First-principles data

According to r²SCAN+rVV10, ordered W0.5Mo0.5O3 (Pm) (remark: doubtful: it includes the strain energy of another functional's geometry) has a formation energy from the elements of -2.18 eV/atom.

Measurements on PbTe (Fm-3m) find an ionisation energy of 5 eV (sum of gap and electron affinity). According to HSE06, the (110) surface plane of PbTe (lead telluride) (Fm-3m) (13.5 Å slab) has an ionization energy of 4.93 eV.

According to PBE, a zinc-for-gallium substitution (Zn_Ga) in GaScCu2O4 (P-3m1) (sublattice concentration 1/4) has a substitution energy E_sub of 1.53 eV.

At the PBE level, Pb2ZrTiO6 (I4mm) (remark: doubtful: it includes the strain energy of another functional's geometry) shows a formation energy from the elements of -2.37 eV/atom.

According to MACE-MPA-0 (machine-learned potential), CuPt-ordered In0.5Ga0.5P(11-20) surface (6.0 Å slab) has a surface energy γ of 0.56 J m-2.

At the r²SCAN level, a neutral W-on-Mo antisite in HfZrWMo3 (R3m) (24-atom cell) shows a density of electronic states g(E) within roughly 0.4 eV on either side of the Fermi level of 0.493 states/eV per atom.

According to WC, ordered Sn0.5Ge0.5S(010) surface (Cm) (7.7 Å slab) has a calculated direct band gap of 0.824 eV.

According to PBE+D3(BJ), ordered Ga0.5Al0.5N(11-20) surface (P3m1) (7.9 Å slab) has a conduction band minimum below the vacuum level of 3.49 eV.

According to PBEsol, a gallium-for-silicon substitution (Ga_Si) (site 3 of 4) in ordered Hf0.5Ti0.5Si2 (Amm2) (5% Ga doping) has a density of electronic states g(E) within roughly 0.4 eV on either side of the Fermi level of 0.251 states/eV per atom.

At the PBEsol level, B1 sodium chloride(110) surface (15.8 Å slab) shows an average nearest-neighbor distance of 2.753 angstrom, a distance between the top and bottom atomic planes of the slab of 13.91 angstrom and a minimum nearest-neighbour distance of 2.691 angstrom.

According to PBE, NiPtCo (Imm2) has a magnetic moment of 0.94 Bohr magnetons per atom.

At the PBE level, Cs4Na3LiSi2O8 (P1) shows an effective mass of electrons of 0.42 m_e.

At the PBEsol level, GeSiCSn (P3m1) (remark: doubtful: it includes the strain energy of another functional's geometry) shows a formation energy from the elements of 0.41 eV/atom.

At the EAM (force field) level, the (010) surface of W3Mo (Cmmm) (6.7 Å film) shows a surface energy γ of 2.47 J m-2.

At the revTPSS level, TaNaN2(11-20) surface (R-3m) (9.3 Å slab) (remark: doubtful: it includes the strain energy of another functional's geometry) shows a surface energy γ of 1.49 J m-2.

According to PBE, the (001) surface plane of FeGa3 (iron trigallide) (P42/mnm) (16.5 Å slab) (remark: doubtful) has an average nearest-neighbor distance of 2.399 angstrom, a distance between the top and bottom atomic planes of the slab of 16.24 angstrom and a minimum nearest-neighbour distance of 2.340 angstrom.